{"compound": "ZnCd2Mg2Te5", "space_group": "Imm2", "method": "DFT-r2SCAN", "density ρ [g/cm^3]": 4.879, "average nearest-neighbor distance [angstrom]": 2.765, "cell length a [angstrom]": 4.540, "lattice constant b [angstrom]": 4.547, "unit cell dimension c [angstrom]": 32.21, "avg. NN distance at the Te site (4 neighbors) [angstrom]": 2.786}